Simulation summary

| Crystal | Space group | Functional | Remark | Enthalpy of mixing ΔH_mix from the C2/m end members CaSnCl4 and CaGeCl4 [meV per atom] |
|---|---|---|---|---|
| Ca2SnGeCl8 | P-1 | r²SCAN+rVV10 | doubtful: the cell and its end members may not have kept one structure | 2.856 |